Simulation summary

## TiHfCN (P4/mmm), +2% biaxial strain in the (001) plane, other dimensions held
PBEsol results
remark: without LO-TO splitting
highest optical phonon frequency at Γ: 638 cm^-1